## InBNSb in P3m1
DFT-r2SCAN results
remark: doubtful: it includes the strain energy of another functional's geometry
formation energy: 0.07 eV/atom

## CuAl in P4/mmm, (101) facet, d_slab = 10.7 Å
DFT-PBE results
remark: doubtful: it includes the strain energy of another functional's geometry
surface energy: 0.55 J/m2

## HgCdSeTe in P3m1, (11-20) facet, d_slab = 9.1 Å
DFT-PBE results
electron affinity: 4.49 eV

## B2 RuSc, (110) facet, d_slab = 9.1 Å
DFT-PBEsol results
density of states within about 0.2 eV of the Fermi level: 0.976 states/eV per atom